DFT results

[MEAM (force field)] B2 PtAl (110) surface, 8.7 Å film: surface energy = 1.86 J/m2
[PET-OMat-S (machine-learned potential)] HfZr₂N₃ (001) surface [Immm], 14.4 Å film: surface energy = 2.14 J/m2